Crystal  Symmetry  Case  Theory  Result
KLiTe2  P63/mmc  2 GPa  PBE+D3(BJ)  volume per atom 31 Å^3/atom
Ru2GeSi  P21  ε_[010] = +0.75%, uniaxial  PET-OMat-S (machine-learned potential)  volume per atom 14 Å^3/atom
Ga2AlAs2Bi  I-4m2  on the lattice of Ga2AlAs2Sb  HSE  computed band-gap energy 0.3 eV
LaBiAl2O6  I-42m  ε_[001] = -1%, uniaxial  r²SCAN  strain energy 0.916 meV/atom; σ_uniaxial (tensile > 0) -2.589 GPa
La2Cl3I3  Amm2  +1.5% strain along [100], no Poisson relaxation  HSEsol  computed direct band gap 2.781 eV
Fe4Co  Fmmm  ε_[010] = -2%, uniaxial  GGA-PBE  computed band-gap energy 0.0 eV
MgCdZn2Se4  Pm  -  GGA-PBE  unit-cell edge length a 6.878 Å; b-axis length 4.177 Å; length of lattice vector c 7.221 Å; density 4.670 g/cm³; average nearest-neighbor distance 2.524 Å; angle β between the conventional lattice vectors a and c 90.03 °
SnGeO4  P2/c  biaxially strained by +2% in the (001) plane  WC  strain energy 8.625 meV/atom; mean biaxial stress (tension positive) 6.076 GPa